Simulation summary

r2SCAN meta-GGA run on Zr3NbIn2C2 [P3m1, no. 156] finished: mean density of states in a window of roughly ±0.2 eV centred on E_F = 0.342 states/eV per atom, Hill-averaged shear modulus G_H = 86.27 GPa, Young's modulus (Voigt–Reuss–Hill average) = 212.7 GPa, C11 = 244.2 GPa, C12 = 61.94 GPa, C13 = 86.43 GPa
HSE06 hybrid DFT run on Ni2B3 [P63/mmc, no. 194] finished: mean density of states in a window of roughly ±0.2 eV centred on E_F = 0.319 states/eV per atom